Calculated properties

| compound | symmetry | method | result |
|---|---|---|---|
| RbKMnBr4 | P21/m | r2SCAN+U+rVV10 shifted to the HSE06 gap | energy at which direct absorption first reaches 1 per micrometre 5.07 eV; computed excess of the optical onset over the energy gap 0.21 eV; energy at which direct absorption first reaches 10 per micrometre 5.89 eV; coefficient of direct absorption for 589 nm light 0.00 per μm; theoretical maximum power conversion efficiency of a 0.5 μm thick solar cell from direct absorption 0.0 % |
| La7Pt2Ge2 | #44 | DFT (r2SCAN) | shortest La–Pt distance 2.88 Å; shortest La–Ge distance 3.09 Å |
| YSc2ZrN4 | #160 | DFT (r2SCAN) | per-atom electron population of the occupied N(2p) states 4.2; barycentre of the filled part of the N 2p band referenced to the Fermi energy -4.00 eV |
| C14 Laves phase YRe2 | - | DFT (r2SCAN) | CIELAB lightness 82; colour parameter a* 1; yellowness (b*) 5; CIELAB chroma 5 |